Calculations on an O atom (bonded to 1 In, 1 Ga and 1 Zn; 2.92 Å from the defect) at an O vacancy holding one H (charge +1; as H on metal; the missing O was bonded to 1 In and 3 Zn; nearest metals Zn at 2.0 Å, Zn at 2.1 Å, Zn at 2.4 Å, In at 2.5 Å and In at 3.0 Å) in amorphous In-Ga-Zn oxide (In:Ga:Zn = 3:1:1) with LAK on r²SCAN geometries (remark: such values missed their lab check; a learned potential made the glass) yield a ¹⁷O C_Q of 4.24 MHz.

Calculations on a vacancy–fluorine defect pair (v_Si–F_i) in diamond cubic Si (q = +1) with r2SCAN meta-GGA (remark: such values missed their lab check; one k-point can split like atoms by about 0.3 eV; the frozen core may make Si's shifts 10 to 20% too large) yield a Si 2p binding-energy shift from the defect-free crystal in the initial-state approximation (average of 2 atoms 4.0 Å from the defect center) of 0.24 eV, a Si 2p BE(defective) − BE(pristine), initial state only, 2-atom mean for the lower-valued of 2 kinds of site at 4.2 Å from the defect centre of 0.28 eV and an initial-state Si 2p core-level binding energy shift relative to the pristine crystal for an atom 4.2 Å from the defect center (higher value of 2 inequivalent site types at that distance) of 0.42 eV.

Calculations on one N atom replacing one O atom in amorphous In-Ga-Zn oxide (In:Ga:Zn atomic ratio 3:2:1) (in place of an O atom that had two Ga neighbors at 1.86 and 1.95 Å and one In neighbor at 2.15 Å) with HSE06 hybrid DFT (remark: a learned potential made the glass; not checked against measurements, and a related check on crystals missed; one site in one model) yield a (+1/−1) level relative to the valence band maximum of 1.91 eV.

With r²SCAN+rVV10//rev-vdW-DF2, we obtain for ZrBr2 (R-3) (remark: has imaginary modes; open d shells are described poorly without a U; only collinear orders in a small cell were searched) a M_tot per f.u. of 0.33 μB and a max. atomic moment of 0.43 μB.

Calculations on Ag on Ga's site in beta-Ga2O3 (C2/m) (in its lowest form at each charge) with r2SCAN meta-GGA (remark: the supercell may bias an open shell's anisotropy; not checked against measurements) yield a biaxial strain coefficient of the formation energy ((001) plane, tensile strain positive) in charge state -1, Fermi energy at the valence-band maximum of -183 meV/% and a strain derivative of the defect formation energy under uniaxial tension along [100], charge state -1, Fermi level at the VBM of -18 meV/%.

Calculations on SiH2F(a) → SiH2(a) + F(a) on the Rh(211) facet with harmonic transition-state theory on optB88-vdW//rev-vdW-DF2 (remark: the same calculation in rev-vdW-DF2 missed its lab check on barriers; only an estimate, as no saddle converged) yield a log10 of the reverse rate coefficient in s⁻¹ per surface site at 300 °C, for unit coverages of the reacting species of 6.9.

With HSE06 on r²SCAN geometries, we obtain for a Zn atom (bonded to 4 O; 3.46 Å from the defect) at an O vacancy holding one H (charge +1; as H on metal; the missing O was bonded to 1 In, 2 Ga and 1 Zn; nearest metals Ga at 1.7 Å, In at 2.5 Å, Ga at 2.6 Å, Zn at 2.7 Å and Ga at 3.4 Å) in low-density amorphous InGaZnO4 (5.53 g/cm³) (remark: such values missed their lab check; a learned potential made the glass) a ⁶⁷Zn quadrupolar coupling constant C_Q of 28.4 MHz.

Calculations on the reaction AlCpCl2* → AlCl2* + (Cp)* on Al-terminated Al3Ti(110) with r²SCAN+rVV10//rev-vdW-DF2 (remark: the same calculation in rev-vdW-DF2 missed its lab check; the saddle has no imaginary mode on a rigid slab) yield a barrier height from the adsorbed reactant to the transition state of 0.59 eV and a transition-state energy referenced to the vapour-phase reactant of -1.54 eV.

With r²SCAN with semicore states, we obtain for a Ga atom (bonded to 5 O at 1.88 to 2.08 Å) in amorphous In-Ga-O with In:Ga = 1:2 (melt-quench model no. 2, without defects) (remark: such values missed their lab check; a learned potential made the glass) a ⁷¹Ga quadrupole coupling C_Q (eQV_zz/h) of -15.9 MHz.

Calculations on Ru(0001) with adsorbed HI and no other surface species or termination layer (coverage 0.99 per nm², reacted: split into I (on Ru) and H (on Ru), 1 I-H bond opened) with rev-vdW-DF2 (remark: the same calculation in r2SCAN+rVV10 missed its lab check; other products may be lower) yield a reactive adsorption energy relative to the gas-phase molecule (negative = exothermic) of -3.20 eV.

With transition-state theory on r²SCAN+rVV10, we obtain for MoO2Cl2 adsorbed on a full inhibitor layer of butylphosphonic acid (bound by BuPO3H2 + OH* → PC4H10O3* + H2O; 3.4 per nm²) on amorphous SiO2 surface bearing 4.1 OH groups per nm² (in-plane cell area 1.45 nm², pressure of the gas 10 Pa) (remark: not checked against measurements; one patch of a glass that a learned potential made; the slab has a lower form; with estimated vibrations) a log10 of the equilibrium fractional coverage of the molecular (non-dissociated) precursor state at 400 °C, ignoring its reactions of -7.2.

Calculations on a C atom (bonded to 3 H and C; C-C 1.53 Å; one of 8 alike) of gaseous (N,N'-diisopropylacetamidinato)copper dimer ([Cu(iPr-amd)]2) (isolated, in vacuum) with r²SCAN on r²SCAN+rVV10 geometries yield a net Bader charge of the carbon atom in the ground state of 0.09 e and a Bader charge on C in the core-hole state, including the charge of the hole of -1.05 e.

Calculations on the gas-phase dissociation SiH3(SMe) → SiH3 + SMe with ωB97M-V//ωB97X-D3(BJ) (remark: not checked against measurements) yield a dissociation energy at 0 K of 3.61 eV.

Calculations on a Si dangling bond backed by two C and one N near the nitrided SiO2/4H-SiC(11-20) interface (0.6 Å into the 4H-SiC from interface 1, total charge 0, reaction: Si-H → bare Si + H on a nearby anion) with r2SCAN meta-GGA (remark: one path at one site in one model; the products have a lower arrangement; only H's modes are counted; the same calculation in HSE06 missed its lab check) yield a zero-point energy correction to the forward activation energy, with hydrogen of -0.074 eV, a ΔZPE of the forward barrier for D of -0.053 eV, a zero-point energy correction to the reverse barrier for hydrogen of -0.164 eV, a ΔE_ZPE,rev (D) of -0.116 eV, a zero-point energy correction to the reaction energy, with hydrogen of 0.090 eV and a reaction ZPE change, products minus reactants, with D of 0.064 eV.

With DFT-LDA, we obtain for w-Al0.75Sc0.25N with 6.25% Si and 2.08% compensating vacancies on the cation sublattice ((0001) film, +3% epitaxial strain, one Al32Sc12Si3N48 SQS supercell) (remark: the same calculation in r2SCAN+rVV10 missed its lab check) an ion-clamped dielectric constant perpendicular to c of 5.24 and a high-frequency dielectric constant parallel to the c axis of 5.56.

Calculations on rutile TiO2 with 2 Ti replaced by Lu and 1 oxygen vacancy in a supercell of 12 formula units (most stable configuration found, fully relaxed, Pm symmetry, ideal rutile axes, a ≤ b) with DFT (PBEsol) (remark: the same calculation in PBEsol on the r2SCAN+rVV10 structure missed its lab check; the rutile cell can't hold a distortion that may lower it) yield an electronic contribution to the permittivity along a of 5.87, an electronic dielectric constant ε_∞ along b of 5.87 and a high-frequency dielectric constant along c of 6.52.

With HSE06 hybrid DFT, we obtain for a vacancy of Cl in free-standing monolayer ZrNCl (β) (remark: a shallow level, mostly set by the cell's size; depends on the cell's size; such values missed their lab check) a (+1/0) level relative to the valence band maximum of 2.49 eV, a (+1/0) level's depth below the conduction band minimum of 0.40 eV and a (+1/0) charge transition level relative to the vacuum level of -4.94 eV.

With ωB97M-V//ωB97X-D3(BJ), we obtain for SH elimination from gaseous AlH(SH)⁺ yielding AlH⁺ (remark: not checked against measurements) a ΔE of dissociation at 0 K of 3.68 eV.

Calculations on the reaction [C6H13S]* + HfCp(NMe2)3 → NMe2* + [C6H13S]Hf(C5H5)(NMe2)2 (HfCp(NMe2)3 = (cyclopentadienyl)tris(dimethylamido)hafnium) at a full inhibitor layer of hexanethiol (bound by HexSH + OH* → C6H13S* + H2O; 4.2 per nm²) on amorphous HfO2 surface bearing 6.7 OH groups per nm² (in-plane cell area 1.19 nm², pressure of the gas 10 Pa) with transition-state theory on r²SCAN+rVV10 (remark: not checked against measurements; a higher saddle may lie on the way; from a constrained structure, not a true saddle; in the adsorbed product the ligand only bridges to the surface; one patch of a glass that a learned potential made; other bonds change too; with estimated vibrations) yield a log10 of the back-reaction rate constant in s⁻¹ at 250 °C of 10.7.

With PBEsol on rescaled r²SCAN geometries, we obtain for brittle cleavage along a (111) sheet of Cr solutes occupying Al lattice sites in Al (Fm-3m) (3.63 Cr atoms/nm² (1 per 4 primitive surface cells), charge-neutral supercell, cleaved between atomic layers 2.30 Å apart) (remark: the same calculation in r2SCAN missed its lab check) a change in relaxed cleavage energy per chromium atom (energy of segregation from the crystal to the cleaved surface, negative means embrittlement) of 0.36 eV and a relative change in relaxed cleavage energy compared with the pristine crystal of 10.6 %.

Calculations on an O atom (bonded to 1 In and 3 Zn; 2.60 Å from the defect) at interstitial H (charge -1; as a hydroxyl; nearest metals Zn at 2.3 Å, Zn at 2.3 Å, In at 2.5 Å, Zn at 2.6 Å and Zn at 2.6 Å) in amorphous In-Zn-O with In:Zn = 1:5 with r2SCAN meta-GGA (remark: not checked against measurements; a learned potential made the glass; it may ionize in a larger cell; metals trap two of the electrons, and in HSE06 such forms are almost never as stable as charge +1; includes a lasting rearrangement of the glass; without the cell's charged background, about 0.2 eV higher per unit of positive charge; with the core hole its sign may differ) yield an initial-state O 1s core-level binding energy shift relative to the O average in the defect-free film of 0.02 eV and an initial-state O 1s core-level binding energy shift relative to the same atom in the defect-free structure of -0.09 eV.

With B3LYP-D4/C-PCM with no outer waters, we obtain for the [WOF5]⁻ anion in water (octahedral, S = 0) a zero-point energy (ZPE) of 35.1 kJ mol⁻¹ and a CN_W of 6.

Calculations on BiK2Sn (Pbcm) (relaxed using the r2SCAN functional, c the shortest axis and b the longest) with DFT (PBEsol) (remark: without dispersion, so weakly bound layers or chains may lie too far apart) yield a Sharvin conductance per unit area through the (001) plane of 0.194 ×10¹⁵ S/m², a Sharvin conductance per unit area through the (100) plane of 0.0339 ×10¹⁵ S/m², a Sharvin conductance per unit area through the (010) plane of 0.0395 ×10¹⁵ S/m², a Sharvin conductance per unit area through the (110) plane of 0.0369 ×10¹⁵ S/m², a Sharvin conductance per unit area through the (101) plane of 0.146 ×10¹⁵ S/m² and a Sharvin conductance per unit area through the (011) plane of 0.177 ×10¹⁵ S/m².

With r2SCAN meta-GGA, we obtain for the asymmetric 78° grain boundary (-7 -4 5)/(-8 -1 -5) in θ-CuAl2 an area-normalized excess volume of 0.01 Å, a smallest distance between two Al atoms of 2.58 Å, a closest Al-Cu approach of 2.37 Å and a smallest distance between two Cu atoms of 2.39 Å.